DFT results

PBE+D4 run on CsAuSe (Cmcm, no. 63), neutral missing Cs atom, 24-atom supercell, referenced to the pure elements (remark: doubtful: it includes the strain energy of another functional's geometry) finished: formation enthalpy = 2.77 eV
optB88-vdW run on Si2GeSn (P3m1), neutral Sn vacancy, 36-atom cell, from the pure elements (remark: doubtful: it includes the strain energy of another functional's geometry) finished: formation enthalpy = 1.76 eV